Simulation summary

formula	space group	case	functional	remark	substitution energy [eV]
Ge5SiN8	R-3m, No. 166	B-on-Ge substitution (4-fold site), 1 in 10	SCAN	doubtful: it includes the strain energy of another functional's geometry	2.05